First-principles data

Compound	Space group	Case	experiment	Functional	Result
tetragonal MoTiNa<sub>2</sub>O<sub>6</sub>	#123	-	-	MACE-MPA-0 (machine-learned potential)	wavenumber of the lowest-lying optical phonon at the Brillouin zone centre (negative if imaginary) -214.5 1/cm
corundum (Al<sub>2</sub>O<sub>3</sub>)	-	-	band gap 8.8 eV (α, 300 K)	GLLB-SC	computed bandgap 9.24 eV
Na2GeS3	Cmc21	-	-	PBE0@PBE	computed bandgap 4.28 eV
orthorhombic TiWO<sub>4</sub>	#65	-	-	DFT-PBE	volume per atom 11.1 Å^3/atom
PtCu2Al2	R3m	-	-	DFT-PBE	a-axis lattice constant 2.822 Å; lattice parameter c 30.86 Å; crystallographic density D<sub>x</sub> 8.805 g/cm3; average nearest-neighbor distance ⟨d<sub>NN</sub>⟩ 2.587 Å
ordered W<sub>0.5</sub>Mo<sub>0.5</sub>Te<sub>2</sub>	-	two-dimensional (2D) nanosheet, +4% biaxial strain in its plane	-	PW91	VBM depth below vacuum 4.68 eV
hexagonal Al<sub>3</sub>Co	#187	-	-	MEAM (force field)	B<sub>0</sub> 111 GPa
tetragonal ordered Ge<sub>0.25</sub>Si<sub>0.75</sub>	#115	-	-	DFT-r2SCAN	volume per atom 20.7 Å^3/atom